formula; space group; system; functional; remark; result
Rh2Mo; I4/mmm, No. 139; -; AM05; -; "density of electronic states g(E) within roughly 0.2 eV on either side of the Fermi level 0.811 states/eV per atom; average vF 5.334 10⁵ m/s"
A15 V3Ge; -; +0.5% strain applied along the [110] axis; r²SCAN; -; "density of electronic states g(E) within roughly 0.2 eV on either side of the Fermi level 1.407 states/eV per atom; energy relative to the unstrained structure 0.064 meV per atom; longitudinal stress in uniaxial tension (+) or compression (−) 0.579 GPa"
Sn4AlLi3La2; P-4m2, No. 115; in the La2Ag3AlSn4 lattice; r²SCAN; -; density of electronic states g(E) within roughly 0.2 eV on either side of the Fermi level 0.105 states/eV per atom
A15 RhCr3; Pm-3n, No. 223; (001) biaxial strain, ε∥ = +1%, ε⊥ = 0; HISS; -; "density of electronic states g(E) within roughly 0.2 eV on either side of the Fermi level 0.742 states/eV per atom; energy relative to the unstrained structure 4.610 meV per atom; mean in-plane stress σ∥ (positive = tensile) 5.891 GPa"
Pd3AuY2; P4mm, No. 99; uniaxial [100] strain of +1.5%, laterally clamped; HSE06; doubtful; density of electronic states g(E) within roughly 0.2 eV on either side of the Fermi level 0.313 states/eV per atom
NiRu3; Pmm2, No. 25; -0.75% equibiaxial strain in (001); WC; -; "density of electronic states g(E) within roughly 0.2 eV on either side of the Fermi level 1.027 states/eV per atom; average vF 3.445 10⁵ m/s"
AlPd3; Fm-3m, No. 225; -; rSCAN; -; "density of electronic states g(E) within roughly 0.2 eV on either side of the Fermi level 0.361 states/eV per atom; average vF 6.677 10⁵ m/s"
AuTl; Pnma; -; r²SCAN; -; density of electronic states g(E) within roughly 0.2 eV on either side of the Fermi level 0.304 states/eV per atom
Ni2ZrSi2; I4/mmm, No. 139; -2% equibiaxial strain in (100); r2SCAN+SOC; -; density of electronic states g(E) within roughly 0.2 eV on either side of the Fermi level 0.509 states/eV per atom
Pd2NiGe4; R-3m; -; HSE06; -; density of electronic states g(E) within roughly 0.2 eV on either side of the Fermi level 0.302 states/eV per atom
In2AuPtLa; P4/nmm, No. 129; -; TASK; -; density of electronic states g(E) within roughly 0.2 eV on either side of the Fermi level 0.549 states/eV per atom
BiGd4SbN4; P4/mmm, No. 123; -; BEEF-vdW; -; "density of electronic states g(E) within roughly 0.2 eV on either side of the Fermi level 0.552 states/eV per atom; spin polarization near EF 45.51 %; largest single-site spin moment (m_max) 6.675 μB"
Ni2TiSi6; P-3m1, No. 164; (0001) biaxial strain, ε∥ = -3%, ε⊥ = 0; HSE06; -; density of electronic states g(E) within roughly 0.2 eV on either side of the Fermi level 0.233 states/eV per atom
TaSi3CGe3; P3m1, No. 156; -; HSE06; -; density of electronic states g(E) within roughly 0.2 eV on either side of the Fermi level 0.212 states/eV per atom
Ga2Cd3Sr; P6/mmm, No. 191; in the SrAg3Ga2 lattice; MS2; -; density of electronic states g(E) within roughly 0.2 eV on either side of the Fermi level 0.280 states/eV per atom
MgAl2B6; P6/mmm; -; PBEsol; -; density of electronic states g(E) within roughly 0.2 eV on either side of the Fermi level 0.093 states/eV per atom
SnNi2La2SiAs2; P4mm, No. 99; -; rev-vdW-DF2; -; density of electronic states g(E) within roughly 0.2 eV on either side of the Fermi level 0.617 states/eV per atom
Ni3In; P63/mmc; at 12 GPa; BEEF-vdW; -; "density of electronic states g(E) within roughly 0.2 eV on either side of the Fermi level 1.078 states/eV per atom; spin polarization near EF -38.81 %; largest single-site spin moment (m_max) 0.157 μB"
BaCa2Cu2In2; R-3m; -; r2SCAN+D3(BJ); -; density of electronic states g(E) within roughly 0.2 eV on either side of the Fermi level 0.742 states/eV per atom
OsV3Hf2; R-3m, No. 166; -; LDA; doubtful: the average over energy may be far from the value at the Fermi level itself, and can even change the other way; density of electronic states g(E) within roughly 0.2 eV on either side of the Fermi level 0.932 states/eV per atom
1T-TaS2; P-3m1, No. 164; -; HSE06+D3(BJ); -; "density of electronic states g(E) within roughly 0.2 eV on either side of the Fermi level 0.389 states/eV per atom; average vF 6.733 10⁵ m/s"
PtCdBa; P4/nmm, No. 129; -1.2% equibiaxial strain in (001); r²SCAN; -; "density of electronic states g(E) within roughly 0.2 eV on either side of the Fermi level 0.289 states/eV per atom; energy relative to the unstrained structure 1.415 meV per atom; mean in-plane stress σ∥ (positive = tensile) -0.655 GPa"
CuCo4Ti; F-43m, No. 216; -; r²SCAN; doubtful; "density of electronic states g(E) within roughly 0.2 eV on either side of the Fermi level 0.935 states/eV per atom; spin polarization near EF -55.15 %; largest single-site spin moment (m_max) 1.783 μB"
PtPd2CoTe6; R-3, No. 148; pressure: 0.5 GPa; r2SCAN+rVV10; doubtful; density of electronic states g(E) within roughly 0.2 eV on either side of the Fermi level 0.455 states/eV per atom
SnTe2; P63mc, No. 186; -; rev-vdW-DF2; doubtful; density of electronic states g(E) within roughly 0.2 eV on either side of the Fermi level 0.588 states/eV per atom
Zr2PdMn3Al2; P3m1; +0.8% biaxial strain in the (10-10) plane; r²SCAN; -; "density of electronic states g(E) within roughly 0.2 eV on either side of the Fermi level 0.439 states/eV per atom; spin polarization near EF -30.46 %; largest single-site spin moment (m_max) 3.927 μB"
PbGaRh2Y; P4/nmm, No. 129; -; PBEsol; -; density of electronic states g(E) within roughly 0.2 eV on either side of the Fermi level 0.644 states/eV per atom
WMoNbSSe5; Cm, No. 8; -; r2SCAN+D3(BJ); -; density of electronic states g(E) within roughly 0.2 eV on either side of the Fermi level 0.344 states/eV per atom
δ′-Ti2N; -; +2.25% equibiaxial strain in (110); PBEsol; -; "density of electronic states g(E) within roughly 0.2 eV on either side of the Fermi level 0.410 states/eV per atom; energy relative to the unstrained structure 11.06 meV per atom; mean in-plane stress σ∥ (positive = tensile) 6.408 GPa"
GeSb3; R-3m, No. 166; -; PBEsol; -; density of electronic states g(E) within roughly 0.2 eV on either side of the Fermi level 0.437 states/eV per atom
Al3GeN; Pm-3m, No. 221; pressure: 12 GPa; MS-B86bl; -; density of electronic states g(E) within roughly 0.2 eV on either side of the Fermi level 0.265 states/eV per atom
Cu3PtRh3; R3m, No. 160; -; r²SCAN; -; density of electronic states g(E) within roughly 0.2 eV on either side of the Fermi level 1.281 states/eV per atom